First-principles data

compound & symmetry & measured & functional & remark & formation enthalpy [eV atom⁻¹] \\
\hline
SnInScSrO₆ & R3 & - & HSE06 & - & -2.45 \\
Bi2As2STe5 & R3m & - & r2SCAN+rVV10 & - & -0.13 \\
Al₂Y₆C & Fm3̄m & - & SevenNet-l3i5 (machine-learned potential) & - & -0.37 \\
ordered Al₀.₅Ga₀.₅Te & Cm & - & r2SCAN+rVV10 & doubtful: it includes the strain energy of another functional's geometry & -0.44 \\
chalcopyrite AlAgSe₂ & I4̄2d & - & LDA & - & -0.58 \\
Pb₃Ge₄S₃Se₄ & R3m & - & SevenNet-l3i5 (machine-learned potential) & - & -0.33 \\
SnMgCu₂S₂Se₂ & C2 & - & r2SCAN+D3(BJ) & doubtful: it includes the strain energy of another functional's geometry & -0.69 \\
Fe8Co2SnSi & I4/mmm & - & r2SCAN & - & 0.03 \\
La2GaTe & Cmcm & - & HSE06 & - & -1.26 \\
Mn2CoIn & P4mm & - & MACE-MPA-0 (machine-learned potential) & - & 0.09 \\
Au₂WNb & Pmmm & - & HSE06 & doubtful: it includes the strain energy of another functional's geometry & 0.25 \\
PdSb2 & Pnnm & - & vdW-DF3-opt2 & - & -0.31 \\
Cu₅AgPt₂ & I4/mmm & - & PBEsol & - & -0.06 \\
YBO₂Se & Cmc2₁ & - & LDA & doubtful: it includes the strain energy of another functional's geometry & -2.67 \\
InAgTe₂O₈ & C2/m & - & PBEsol & - & -0.87 \\
MoTaN₂ & Pmn2₁ & - & PET-MAD-S 1.6 (machine-learned potential) & - & -0.61 \\
Au2Al & P63/mmc & Au2Al (phase not stated): formation enthalpy = -25 kcal/mol (298 K) & r2SCAN & doubtful: it relaxed to a cell whose proportions differ from the given one's by over 8% & -0.25 \\
SnGa₂MgO₆ & R3 & - & MACE-MPA-0 (machine-learned potential) & - & -2.10 \\
Zn₃BaSi & I4mm & - & MS0 & - & -0.20 \\
InZn₃LuO₆ & R3m & - & PBEsol & - & -1.86 \\
ReNi8 & I4/mmm & - & r2SCAN & - & 0.04 \\
InTiHf₂C & P4/mmm & - & PET-OMat-S (machine-learned potential) & - & -0.52 \\
LaNbO4 & Cmc21 & - & LDA & - & -3.43 \\
SrAg₂I₄ & C2/m & - & PBEsol & - & -0.99 \\
SrSb₃ & C2/m & - & r2SCAN+SOC & doubtful: it includes the strain energy of another functional's geometry & -0.54 \\
Ag₂MgSiS₄ & I4̄ & - & r2SCAN & - & -0.79 \\
SnCoLa₃ & Pm3̄m & - & PET-OMat-S (machine-learned potential) & - & -0.44 \\
InCuNi & F4̄3m & - & MS2 & - & 0.17 \\
Zn₂HgMg₂Se₅ & R3m & - & AM05 & - & -0.77 \\
LaCaNaF₆ & P3 & - & RPA@r2SCAN & - & -3.99 \\
InAu₂ & I4/mmm & - & PBEsol & - & -0.16 \\
BaAu2SnSe4 & I222 & - & HSE06 & - & -0.82 \\